Simulation summary

[TASK] O vacancy in the vicinity of the a-Al2O3/a-ZrO2 interface, z = 3.2 Å into a-ZrO2 (z = 0 at interface 1), bonding neighbors: 3 Zr (remark: one site in one model; shallow levels aren't counted; a lower structure may be missing): energetically favored charge state with the Fermi level at the top of the valence band of amorphous ZrO2 = 2 e, equilibrium defect charge in the n-type limit, E_F = E_C of amorphous ZrO2 = 0.00 e